Computed values

According to one-shot HSE06 on r2SCAN+rVV10 orbitals and geometries, a Pca2_1 Hf0.5Zr0.5O2 (011) slab in vacuum (8 cation layers) (polar axis c, Hf and Zr in alternate planes, with 1 × (O replaced by NH) on each face per 37 Å² cell, faces named by its polarization as cut) (remark: not checked against measurements; the film left that phase as it relaxed, and what it became depends on the search) has a surface excess energy per unit area, averaged over the top and bottom surfaces and referenced to the crystal and free NH3 and H2O at 0 K of 1.739 J/m^2 and a relative energy (references: monoclinic P21/c bulk, free NH3 and free H2O, 0 K) of 574.7 meV per cation. At the one-shot HSE06 on r2SCAN+rVV10 orbitals and geometries level, a substrate-free HfO2 film 3 cation layers thick, cut parallel to the (-101) plane of the monoclinic P21/c crystal (bare) (remark: not checked against measurements; the film left that phase as it relaxed, and what it became depends on the search) shows a slab energy in excess of the bulk crystal divided by the total area of both surfaces of 1.289 J/m^2 and a ΔE vs. bulk monoclinic (P21/c) of 930.1 meV per cation. At the one-shot HSE06 on r2SCAN+rVV10 orbitals and geometries level, an unsupported (100) nanosheet comprising 8 cationic layers of t-ZrO2 (P42/nmc) (indexed on a 3.6 × 3.6 × 5.2 Å cell, in-plane lattice relaxed, with areas as cut, bare) (remark: not checked against measurements; the film left that phase as it relaxed, and what it became depends on the search) shows a slab energy in excess of the bulk crystal divided by the total area of both surfaces of 0.753 J/m^2 and a ΔE vs. bulk monoclinic (P21/c) of 316.6 meV per cation.